Computed values

compound; symmetry; case; theory; remark; result
Rb2CuP3S9; P1; -; HSEsol; -; energy of formation -0.64 eV per atom
MnCrF6; #14; -; r2SCAN+U; -; volume 12.1 Å³ per atom
SrBe9O10; #146; -; r2SCAN; -; energy of formation -2.88 eV per atom
Rb2VCl4F2; #12; -; r2SCAN+rVV10; -; volume 24.3 Å³ per atom
Tl2Cu2HfTe4; #132; -; r2SCAN+rVV10; -; volume 29.1 Å³ per atom
Li5GdAg4; C2/m; -; r2SCAN; -; "density 5.76 g/cm³; energy above competing phases 35 meV/atom; cohesive energy 2.48 eV/atom; states at Fermi level 0.39 per eV per atom"
YRe4B4; P42/nmc; -; r2SCAN; -; "density 13.34 g/cm³; energy above competing phases 238 meV/atom; cohesive energy 6.78 eV/atom; states at Fermi level 0.62 per eV per atom"
NbOsSb; #216; -; HSE06; -; calculated band gap 0.93 eV
SBr4; #198; -; r2SCAN+rVV10; -; energy of formation 0.00 eV per atom
Be3HCl5; Cc; -; r2SCAN+rVV10; -; "density 1.89 g/cm³; energy above competing phases 17 meV/atom; cohesive energy 3.71 eV/atom"
Ba2Ca2P2Te; #166; -; r2SCAN+rVV10; -; "density 3.80 g/cm³; energy above competing phases 7 meV/atom; cohesive energy 4.21 eV/atom"
PBrCl2; #62; species: P; r2SCAN+D4; -; "energy to give off solid P 0.98 eV per P atom; mass that the first step gives off as P 3.4 %"
Cu2MnGa; Fm-3m; -; r2SCAN; -; energy of formation -0.14 eV per atom
DyAuAl; #62; -; r2SCAN; 4f levels left out; calculated band gap 0.00 eV
CsNi(SeH)Se; P21/m; -; r2SCAN; -; energy of formation -0.59 eV per atom
Rb3Mo2Br9; #160; -; r2SCAN; -; calculated least direct gap 2.37 eV